First-principles data

1. amorphous SiO₂ with 4.1 OH/nm², band of the O-H stretch of weakly hydrogen-bonded OH bonded to Si (the higher in wavenumber of 2 such; one mode per cell) at the reacting site before the step O-H* + O-MoCl4* → (O)2MoCl3* + HCl (earlier: MoCl5 binds at O-H and loses Cl as HCl), 1.5 nm² cell: r2SCAN+rVV10 (remark: such values missed their lab check in r2SCAN+rVV10; one small patch, and a learned potential made the glass; rough for a hydrogen-bonded group) Morse estimate of the anharmonic vibrational wave number 3547 cm-1
2. β-Si3N4(0001) with 6.0 NH2 and 6.0 NH per nm², band of the N-H stretch of hydrogen-bonded NH2 bonded to Si (one mode per cell) at the reacting site after the step N-H* + Hf(NMe2)4 → N-Hf(NMe2)3* + HNMe2, 1.5 nm² cell: r2SCAN+rVV10 (remark: such values missed their lab check in r2SCAN+rVV10; the product may have lower forms; rough for a hydrogen-bonded group) Morse estimate of the anharmonic vibrational wave number 3206 cm-1